Simulation summary

| Compound | Space group | Method | Result |
|---|---|---|---|
| In17GaAl18P36 | Pm | r²SCANh | calculated electronic band gap 2.4 eV |
| CsI2 | I4/mmm | r²SCAN+rVV10 | calculated density 4.13 g/cm3; energy relative to competing phases 38 meV/atom; cohesive energy (E_coh) 2.43 eV atom⁻¹ |
| Li3Nb6O11 | #164 | r2SCAN | E_form -2.5 eV atom⁻¹ |
| CaCu5-type SrCu5 | #191 | r2SCAN | calculated electronic band gap 0.0 eV |